According to r2SCAN meta-GGA, Ag5Sb4 (I4/mmm, #139) has an interband ε2 (3 eV) of 13 and an interband ε2 (5 eV) of 4.9.
According to r2SCAN meta-GGA, AlMg2Sc (Pmmm, #47) has an interband ε2 (3 eV) of 12 and an interband ε2 (5 eV) of 7.2.
According to r2SCAN meta-GGA, F6GaSr (R-3m, #166) has an interband ε2 (0.5 eV) of 6.5, an interband ε2 (0.75 eV) of 3.9, an interband ε2 (1 eV) of 2.5, an interband ε2 (1.25 eV) of 1.3, an interband ε2 (1.5 eV) of 0.86 and an interband ε2 (2 eV) of 0.16.
At the r2SCAN meta-GGA level, Y2SnGe (P21/m) shows an interband ε2 (3 eV) of 16 and an interband ε2 (5 eV) of 9.6.
At the r2SCAN meta-GGA level, Ti4InBi (Cmmm) shows an interband ε2 (0.5 eV) of 35, an interband ε2 (0.75 eV) of 35, an interband ε2 (1 eV) of 39, an interband ε2 (1.25 eV) of 39, an interband ε2 (1.5 eV) of 27 and an interband ε2 (2 eV) of 21.
According to r2SCAN+rVV10, As3Ba2Cu2 (Cmcm, #63) has an interband ε2 (3 eV) of 11 and an interband ε2 (5 eV) of 7.1.
According to r2SCAN meta-GGA, Pd4Sr2Zn5 (Fmmm, #69) has an interband ε2 (3 eV) of 6.9 and an interband ε2 (5 eV) of 4.1.
At the r2SCAN meta-GGA level, Au4MgY3 (R-3m, #166) shows an interband ε2 (0.5 eV) of 98, an interband ε2 (0.75 eV) of 62, an interband ε2 (1 eV) of 32, an interband ε2 (1.25 eV) of 16, an interband ε2 (1.5 eV) of 10 and an interband ε2 (2 eV) of 7.0.
At the r2SCAN meta-GGA level, BaIn6Ir (P4/mmm, #123) shows an interband ε2 (0.5 eV) of 60, an interband ε2 (0.75 eV) of 48, an interband ε2 (1 eV) of 30, an interband ε2 (1.25 eV) of 25, an interband ε2 (1.5 eV) of 18 and an interband ε2 (2 eV) of 20.
According to r2SCAN meta-GGA, Al3Ga2Zn4 (P3m1, #156) has an interband ε2 (3 eV) of 4.2 and an interband ε2 (5 eV) of 1.0.
According to r2SCAN meta-GGA, TiCoRhSi (F-43m) has an interband ε2 (0.5 eV) of 0.01, an interband ε2 (0.75 eV) of 0.01, an interband ε2 (1 eV) of 11, an interband ε2 (1.25 eV) of 22, an interband ε2 (1.5 eV) of 15 and an interband ε2 (2 eV) of 15.
According to r2SCAN meta-GGA, Zr2MnRh (Fm-3m) has an interband ε2 (0.5 eV) of 63, an interband ε2 (0.75 eV) of 37, an interband ε2 (1 eV) of 31, an interband ε2 (1.25 eV) of 29, an interband ε2 (1.5 eV) of 26 and an interband ε2 (2 eV) of 15.
According to r2SCAN+rVV10, Ba3MgSe8Y3 (R-3m, #166) has an interband ε2 (3 eV) of 1.1 and an interband ε2 (5 eV) of 5.7.
According to r2SCAN meta-GGA, Y3RuAg (C2/m) has an interband ε2 (0.5 eV) of 64, an interband ε2 (0.75 eV) of 44, an interband ε2 (1 eV) of 33, an interband ε2 (1.25 eV) of 28, an interband ε2 (1.5 eV) of 25 and an interband ε2 (2 eV) of 17.
At the r2SCAN meta-GGA level, IrMg4Pd2 (R-3m, #166) shows an interband ε2 (0.5 eV) of 66, an interband ε2 (0.75 eV) of 50, an interband ε2 (1 eV) of 32, an interband ε2 (1.25 eV) of 25, an interband ε2 (1.5 eV) of 23 and an interband ε2 (2 eV) of 15.
According to r2SCAN+rVV10, Au3Ba2Sb4Sn (P-4m2, #115) has an interband ε2 (0.5 eV) of 35, an interband ε2 (0.75 eV) of 17, an interband ε2 (1 eV) of 21, an interband ε2 (1.25 eV) of 19, an interband ε2 (1.5 eV) of 19 and an interband ε2 (2 eV) of 19.
At the r2SCAN meta-GGA level, PtTiZn (P-62m, #189) shows an interband ε2 (3 eV) of 15 and an interband ε2 (5 eV) of 12.
At the r2SCAN meta-GGA level, Cu3Ni2Sc4 (P-3m1, #164) shows an interband ε2 (0.5 eV) of 81, an interband ε2 (0.75 eV) of 59, an interband ε2 (1 eV) of 42, an interband ε2 (1.25 eV) of 26, an interband ε2 (1.5 eV) of 17 and an interband ε2 (2 eV) of 11.
According to r2SCAN meta-GGA, Y4RuIr (C2/c) has an interband ε2 (0.5 eV) of 73, an interband ε2 (0.75 eV) of 39, an interband ε2 (1 eV) of 28, an interband ε2 (1.25 eV) of 27, an interband ε2 (1.5 eV) of 22 and an interband ε2 (2 eV) of 17.
According to r2SCAN meta-GGA, Ag3Ga2Zn2 (C2/m, #12) has an interband ε2 (3 eV) of 9.8 and an interband ε2 (5 eV) of 3.2.
According to r2SCAN meta-GGA, Ni4PtTi (P6/mmm, #191) has an interband ε2 (3 eV) of 21 and an interband ε2 (5 eV) of 11.
At the r2SCAN meta-GGA level, B2Ni2Ta (Cmc2_1, #36) shows an interband ε2 (0.5 eV) of 48, an interband ε2 (0.75 eV) of 57, an interband ε2 (1 eV) of 39, an interband ε2 (1.25 eV) of 35, an interband ε2 (1.5 eV) of 29 and an interband ε2 (2 eV) of 21.
At the r2SCAN meta-GGA level, Ca2LaSi4 (Immm, #71) shows an interband ε2 (3 eV) of 13 and an interband ε2 (5 eV) of 7.2.
At the r2SCAN meta-GGA level, Ga4Sn2Sr (C2/c, #15) shows an interband ε2 (0.5 eV) of 79, an interband ε2 (0.75 eV) of 80, an interband ε2 (1 eV) of 50, an interband ε2 (1.25 eV) of 40, an interband ε2 (1.5 eV) of 41 and an interband ε2 (2 eV) of 33.
At the r2SCAN meta-GGA level, CaGa3Pt4Sr2 (P-4m2, #115) shows an interband ε2 (0.5 eV) of 71, an interband ε2 (0.75 eV) of 50, an interband ε2 (1 eV) of 24, an interband ε2 (1.25 eV) of 22, an interband ε2 (1.5 eV) of 19 and an interband ε2 (2 eV) of 8.9.
According to r2SCAN meta-GGA, HfIrPdTi (F-43m, #216) has an interband ε2 (3 eV) of 5.8 and an interband ε2 (5 eV) of 12.
At the r2SCAN meta-GGA level, Al5IrSr (P4/mmm, #123) shows an interband ε2 (0.5 eV) of 31, an interband ε2 (0.75 eV) of 29, an interband ε2 (1 eV) of 26, an interband ε2 (1.25 eV) of 27, an interband ε2 (1.5 eV) of 24 and an interband ε2 (2 eV) of 22.
At the r2SCAN meta-GGA level, LuPdZn (P-62m) shows an interband ε2 (0.5 eV) of 135, an interband ε2 (0.75 eV) of 80, an interband ε2 (1 eV) of 36, an interband ε2 (1.25 eV) of 28, an interband ε2 (1.5 eV) of 19 and an interband ε2 (2 eV) of 11.
At the r2SCAN meta-GGA level, AlCa3Mg (Cmcm, #63) shows an interband ε2 (3 eV) of 8.2 and an interband ε2 (5 eV) of 2.1.
At the r2SCAN meta-GGA level, LaNi5P3 (Cmcm, #63) shows an interband ε2 (3 eV) of 9.8 and an interband ε2 (5 eV) of 7.6.
At the r2SCAN meta-GGA level, AuGa4Sc5 (P4/mmm, #123) shows an interband ε2 (0.5 eV) of 40, an interband ε2 (0.75 eV) of 40, an interband ε2 (1 eV) of 40, an interband ε2 (1.25 eV) of 38, an interband ε2 (1.5 eV) of 34 and an interband ε2 (2 eV) of 22.
According to r2SCAN meta-GGA, In2Mg7Zn2 (C2/m, #12) has an interband ε2 (3 eV) of 4.9 and an interband ε2 (5 eV) of 0.98.